DFT results

formula  method  valence offset (film less substrate) [eV]  conduction offset (film less substrate) [eV]
TiS<sub>3</sub> (10-1) covered by Na<sub>2</sub>PtO<sub>2</sub> (011)  r2SCAN+rVV10 with HSE06 band edges  0.0914  2.19
Sr<sub>2</sub>NBr (10-14) covered by AlSb (110)  r2SCAN+rVV10 with HSE06 band edges  0.460  -0.865